optB86b-vdW predicts that orthorhombic Ga5PAs3Sb (space group Imm2) (remark: doubtful: it includes the strain energy of another functional's geometry) has an E_f of -0.26 eV per atom.
LDA predicts that tetragonal WOs2Ni (space group P4/mmm) (remark: doubtful: it includes the strain energy of another functional's geometry) has an E_f of 0.02 eV per atom.
PET-MAD-S 1.6 (machine-learned potential) predicts that orthorhombic SrHfSe3 (space group Amm2) has an E_f of -1.68 eV per atom.
LDA gives monoclinic C4H4I2CdN2 (space group C2/c) (remark: doubtful: it includes the strain energy of another functional's geometry) an E_f of -0.25 eV per atom.